DFT results

Compound  Space group  System  Method  Remark  E_vac − E_VBM [eV]
YCuS2  Pnma  (100) surface, 19.9 Å film  HSE06  -  6.2
Zr2TiGeO8  Cmmm  (010)-oriented surface, film thickness 10.0 Å  HSE06  -  7.7
molybdenum gallium oxide (MoGaO4)  I41md  (110)-oriented surface, film thickness 6.9 Å  r2SCAN  -  5.4
HgZn4S4Se  Imm2  (100)-oriented surface, film thickness 7.8 Å  MS0  -  5.8
WO2Cl2  Cc  sheet, 3 layers  rVV10  -  8.0
Co2TeO3Cl2  -  freestanding sheet  PBEsol  -  6.0
Nb2Mo3Se10  Cm  sheet, 1 layer  HSE06+D3(BJ)  doubtful: this k-mesh is coarse for a metal  5.9
sodium indium oxide (Na5InO4)  Pmmn  (010)-oriented surface, film thickness 3.8 Å  HISS  -  4.7